crystal; symmetry; functional; HSE06 conduction-band complexity factor; conduction-band DOS effective mass from HSE06 [mₑ]; HSE06 conduction-band effective mass in the light-mass direction [mₑ]; HSE06 conduction-band effective mass in the heavy-mass direction [mₑ]; smallest HSE06 direct gap between the first and second conduction bands near the band edge [eV]; assured electron complexity factor (HSE06)
InBr; Fm-3m; a calculation of masses (PBEsol's bands fitted to HSE06's, without spin-orbit coupling); 3.9; 0.78; 0.32; 0.32; 1.93; 3.9